First-principles data

* (101)-oriented alpha-cristobalite SiO2 with 4.9 Q3 Si-OH surface sites per nm², band of the O-H stretch of OH bonded to Si (one mode per cell) at the reacting site after the step O-SiMe3* + MoO2Cl2 → O-MoO2Cl* + SiMe3Cl (earlier: SiMe3(NMe2) binds at O-H and loses NMe2 as HNMe2), cell covering 1.6 square nanometres: r2SCAN+rVV10 (remark: the product may have lower forms) mean length of the bonds involved in the stretch 0.960 angstrom, Cartesian interatomic force constant along the bond 50.4 eV/Å²